## Ti<sub>3</sub>NbN<sub>4</sub> (P4/mmm)
DFT (PBE) results
D(E) averaged from about 0.2 eV below to about 0.2 eV above E<sub>F</sub>: 0.410 states/eV per atom

## Ru<sub>2</sub>TaTi (P4/mmm)
DFT (PBEsol) results
D(E) averaged from about 0.2 eV below to about 0.2 eV above E<sub>F</sub>: 0.773 states/eV per atom
mean Fermi velocity ⟨v<sub>F</sub>⟩: 3.465 10⁵ m/s
modulus of rigidity (Hill average): 86.03 GPa
E<sub>VRH</sub>: 231.7 GPa
C<sub>11</sub>: 379.2 GPa
C<sub>12</sub>: 154.0 GPa

## Nb<sub>2</sub>TaVC<sub>4</sub> (I-4m2), in the HfTaNb<sub>2</sub>C<sub>4</sub> lattice
r2SCAN meta-GGA results
D(E) averaged from about 0.2 eV below to about 0.2 eV above E<sub>F</sub>: 0.476 states/eV per atom

## hcp Y (P63/mmc)
DFT (PBE) results
remark: doubtful: the k-mesh, or the interpolation on it, may be too coarse
D(E) averaged from about 0.2 eV below to about 0.2 eV above E<sub>F</sub>: 1.996 states/eV per atom

## HgCu<sub>2</sub>Ni (P4/mmm)
DFT (PBEsol) results
D(E) averaged from about 0.2 eV below to about 0.2 eV above E<sub>F</sub>: 0.313 states/eV per atom
mean Fermi velocity ⟨v<sub>F</sub>⟩: 5.751 10⁵ m/s
modulus of rigidity (Hill average): 58.27 GPa
E<sub>VRH</sub>: 155.6 GPa
C<sub>11</sub>: 205.3 GPa
C<sub>12</sub>: 142.4 GPa

## θ-TaN
DFT (PBE) results
D(E) averaged from about 0.2 eV below to about 0.2 eV above E<sub>F</sub>: 0.034 states/eV per atom

## Hf<sub>2</sub>Si (I4/mcm)
LDA+SOC results
D(E) averaged from about 0.2 eV below to about 0.2 eV above E<sub>F</sub>: 0.424 states/eV per atom

## body-centered cubic V, 12 GPa
r2SCAN meta-GGA results
D(E) averaged from about 0.2 eV below to about 0.2 eV above E<sub>F</sub>: 1.619 states/eV per atom
mean Fermi velocity ⟨v<sub>F</sub>⟩: 4.299 10⁵ m/s

## hcp Mg, +1.5% isotropic strain within the (0001) plane
PBE+D3 results
D(E) averaged from about 0.2 eV below to about 0.2 eV above E<sub>F</sub>: 0.425 states/eV per atom
mean Fermi velocity ⟨v<sub>F</sub>⟩: 9.222 10⁵ m/s
intraband plasma frequency ω<sub>p</sub> (isotropic average): 7.676 eV
unscreened plasma energy in the basal plane: 7.585 eV
c-axis Drude plasma frequency: 7.856 eV
ρ × λ (directional average): 9.551 10⁻¹⁶ Ω m²

## gray tin (Sn), +4.5% biaxial (001) strain at constant perpendicular cell length
r2SCAN meta-GGA results
D(E) averaged from about 0.2 eV below to about 0.2 eV above E<sub>F</sub>: 0.072 states/eV per atom
E(ε) − E(0): 38.70 meV atom⁻¹
average in-plane stress (tensile positive): 3.475 GPa

## AlB2-type TaB2 (P6/mmm)
DFT (PBE) results
D(E) averaged from about 0.2 eV below to about 0.2 eV above E<sub>F</sub>: 0.355 states/eV per atom
mean Fermi velocity ⟨v<sub>F</sub>⟩: 8.450 10⁵ m/s

## Ag, +1.5% isotropic strain within the (001) plane
r2SCAN meta-GGA results
D(E) averaged from about 0.2 eV below to about 0.2 eV above E<sub>F</sub>: 0.259 states/eV per atom
mean Fermi velocity ⟨v<sub>F</sub>⟩: 14.69 10⁵ m/s
intraband plasma frequency ω<sub>p</sub> (isotropic average): 9.299 eV
unscreened plasma energy in the basal plane: 9.303 eV
c-axis Drude plasma frequency: 9.291 eV
ρ × λ (directional average): 8.532 10⁻¹⁶ Ω m²
experiment: unstrained Ag (Fm-3m): plasma energy 9.17 eV (Drude fit to measured dielectric function), plasma energy 8.88 eV (Drude fit to reflectance), plasma energy 9.2 eV (Drude fit with constant interband permittivity)

## rock-salt NbC (Fm-3m), +0.8% biaxial strain in the (111) plane
r2SCAN meta-GGA results
D(E) averaged from about 0.2 eV below to about 0.2 eV above E<sub>F</sub>: 0.356 states/eV per atom
mean Fermi velocity ⟨v<sub>F</sub>⟩: 8.358 10⁵ m/s
intraband plasma frequency ω<sub>p</sub> (isotropic average): 7.599 eV
unscreened plasma energy in the basal plane: 7.563 eV
c-axis Drude plasma frequency: 7.670 eV
ρ × λ (directional average): 7.202 10⁻¹⁶ Ω m²

## IrO<sub>2</sub> (P4<sub>2</sub>/mnm), +2.4% isotropic strain within the (001) plane
DFT (PBE) results
D(E) averaged from about 0.2 eV below to about 0.2 eV above E<sub>F</sub>: 0.510 states/eV per atom

## B2 RuHf (Pm-3m)
r2SCAN meta-GGA results
D(E) averaged from about 0.2 eV below to about 0.2 eV above E<sub>F</sub>: 0.184 states/eV per atom
mean Fermi velocity ⟨v<sub>F</sub>⟩: 7.800 10⁵ m/s
intraband plasma frequency ω<sub>p</sub> (isotropic average): 4.165 eV
ρ × λ (directional average): 23.36 10⁻¹⁶ Ω m²

## delta-Al3Ni2 (P-3m1), +3% uniaxial strain along [0001], other dimensions held
PW91 results
D(E) averaged from about 0.2 eV below to about 0.2 eV above E<sub>F</sub>: 0.276 states/eV per atom
uniaxial stress σ (positive in tension): 7.684 GPa